Computed values

copper in No. 225, interstitial C-C pair, 108-atom host supercell, solutes separated by 2.83 Å, 2 host atoms adjacent to both, 6 copper atoms around each carbon
functional: r2SCAN
remark: not checked against measurements
binding energy (positive for attraction): -0.336 eV

copper dialuminide in No. 140, interstitial C-C pair, θ-phase supercell with 96 lattice sites, C–C distance 3.16 Å, 2 shared host neighbours, 5 Al around each C
functional: PBEsol on rescaled r2SCAN geometries
remark: not checked against measurements
binding energy (positive for attraction): -0.187 eV